crystal, symmetry, functional, result
AgCrTiS4, I212121, DFT-r2SCAN, formation energy -1.06 eV/atom
CaPt6Ga4(10-11), P-6m2, DFT-r2SCAN, surface energy 1.34 J/m2